rVV10 run on monoclinic Ce-Pd-Al-In compound CePd₂Al₂In₆ [C2/m] (remark: doubtful: it includes the strain energy of another functional's geometry) finished: mixing energy relative to CePd₂Al₈ and CePd₂In₈ in the C2/m structure = 26.36 meV per atom